According to r2SCAN meta-GGA, tetragonal Hf2VGe2 [P4/mbm, tetragonal] has a plasma frequency ωp of 1.84 eV, a √⟨v_F²⟩ of 2.16 ×10⁵ m/s, an electrical resistivity times electron MFP of 35.9 ×10⁻¹⁶ Ω m², a minimum plasma frequency of 1.69 eV, a ħω_p (max) of 1.91 eV and a product of bulk resistivity and mean free path (ρ0λ) along the optimal axis of 34.4 ×10⁻¹⁶ Ω m². At the r2SCAN meta-GGA level, rhombohedral Y3ScRh8 [R3m, rhombohedral] shows a plasma frequency ωp of 3.60 eV, a √⟨v_F²⟩ of 4.19 ×10⁵ m/s, an electrical resistivity times electron MFP of 16.6 ×10⁻¹⁶ Ω m², a minimum plasma frequency of 3.50 eV, a ħω_p (max) of 3.64 eV and a product of bulk resistivity and mean free path (ρ0λ) along the optimal axis of 16.1 ×10⁻¹⁶ Ω m². At the r2SCAN meta-GGA level, tetragonal Cr2Ni9Al [P4/mmm, tetragonal] shows a plasma frequency ωp of 3.02 eV, a √⟨v_F²⟩ of 1.99 ×10⁵ m/s, an electrical resistivity times electron MFP of 13.7 ×10⁻¹⁶ Ω m², a minimum plasma frequency of 2.42 eV, a ħω_p (max) of 3.28 eV and a product of bulk resistivity and mean free path (ρ0λ) along the optimal axis of 11.3 ×10⁻¹⁶ Ω m². At the r2SCAN+rVV10 level, La3ScTe4 [Cmmm] shows a plasma frequency ωp of 4.34 eV, a √⟨v_F²⟩ of 5.65 ×10⁵ m/s, an electrical resistivity times electron MFP of 15.7 ×10⁻¹⁶ Ω m², a minimum plasma frequency of 4.27 eV, a ħω_p (max) of 4.39 eV and a product of bulk resistivity and mean free path (ρ0λ) along the optimal axis of 15.3 ×10⁻¹⁶ Ω m². According to r2SCAN meta-GGA, monoclinic Fe2PtO [C2, monoclinic] has a plasma frequency ωp of 2.61 eV, a √⟨v_F²⟩ of 3.50 ×10⁵ m/s, an electrical resistivity times electron MFP of 30.1 ×10⁻¹⁶ Ω m², a minimum plasma frequency of 2.17 eV, a ħω_p (max) of 3.31 eV and a product of bulk resistivity and mean free path (ρ0λ) along the optimal axis of 19.6 ×10⁻¹⁶ Ω m². At the r2SCAN meta-GGA level, monoclinic CaNiSi [C2/m, monoclinic] shows a plasma frequency ωp of 3.60 eV, a √⟨v_F²⟩ of 4.29 ×10⁵ m/s, an electrical resistivity times electron MFP of 18.2 ×10⁻¹⁶ Ω m², a minimum plasma frequency of 1.92 eV, a ħω_p (max) of 4.22 eV and a product of bulk resistivity and mean free path (ρ0λ) along the optimal axis of 13.2 ×10⁻¹⁶ Ω m². According to r2SCAN meta-GGA, orthorhombic Sc4CoCu2 [Cmmm, orthorhombic] has a plasma frequency ωp of 3.07 eV, a √⟨v_F²⟩ of 3.74 ×10⁵ m/s, an electrical resistivity times electron MFP of 20.6 ×10⁻¹⁶ Ω m², a minimum plasma frequency of 2.52 eV, a ħω_p (max) of 3.91 eV and a product of bulk resistivity and mean free path (ρ0λ) along the optimal axis of 14.7 ×10⁻¹⁶ Ω m². According to r2SCAN+rVV10, rhombohedral Ba2AgAl [R3m, rhombohedral] has a plasma frequency ωp of 2.37 eV, a √⟨v_F²⟩ of 4.05 ×10⁵ m/s, an electrical resistivity times electron MFP of 38.6 ×10⁻¹⁶ Ω m², a minimum plasma frequency of 2.20 eV, a ħω_p (max) of 2.45 eV and a product of bulk resistivity and mean free path (ρ0λ) along the optimal axis of 37.2 ×10⁻¹⁶ Ω m².